Computed values

Q: What does r2SCAN meta-GGA give for orthorhombic SrAu2AgGe (Imm2)?
A: The average volume per atom is 22 A^3/atom.

Task: estimate the WC result for tetragonal TiGa2Al (I-4m2) (at the lattice parameters of ZrGa2Al).
Answer: density of states N(E) averaged over approximately E_F ± 0.2 eV 0.405 states/eV per atom and average v_F 5.186 10⁵ m/s